Computed values

formula & case & functional & remark & ΔE of dissociation at 0 K [eV] \\
\hline
H atom loss from the rearranged gas-phase GeH$_{2}$I$_{2}$⁺ ion to give GeHI$_{2}$⁺ & - & ωB97M-V//ωB97X-D3(BJ) & not checked against measurements & 1.66 \\
gas-phase dissociation CHF2CHF2⁻ (in loosely held pieces) → CHF2CHF⁻ (as loosely held pieces) + F & parent molecule: 1,1,2,2-tetrafluoroethane & ωB97M-V//ωB97X-D3(BJ) & not checked against measurements; the ion is at best metastable & 2.71 \\